1. near-interface Ge dangling bond with three Ge–Si back bonds in the SiO₂/unstrained Si₀.₇₅Ge₀.₂₅(001) system, depth in Si₀.₇₅Ge₀.₂₅ = 0.6 Å, relative to interface 2: hybrid DFT (HSE06) (remark: one site in one model; one charge is only metastable; this method failed its lab check on Si and SiC) transition level above valence band of Si0.75Ge0.25 (+1/0) -0.23 eV, transition level below conduction band of Si0.75Ge0.25 (+1/0) 1.24 eV, transition level above valence band of amorphous SiO2 (+1/0) 3.80 eV, transition level below conduction band of amorphous SiO2 (+1/0) 3.67 eV
2. interstitial H near the interface of HfO2/SiO2 on Si0.75Ge0.25(001) strained to Si, 0.4 Å into the Si0.75Ge0.25 from interface 4, the lower (001) face of Si0.75Ge0.25 against SiO2, bonded to 2 Si at charge +1, bonded to 1 Si at charge -1: hybrid DFT (HSE06) (remark: one site in one model; one charge is only metastable; its depth differs with its charge; this method missed its lab check) transition level above valence band of Si0.75Ge0.25 (+1/-1) -0.04 eV, transition level below conduction band of Si0.75Ge0.25 (+1/-1) 0.96 eV, transition level above valence band of amorphous HfO2 (+1/-1) 3.46 eV, transition level below conduction band of amorphous HfO2 (+1/-1) 2.09 eV, transition level above valence band of amorphous SiO2 (+1/-1) 4.03 eV, transition level below conduction band of amorphous SiO2 (+1/-1) 3.44 eV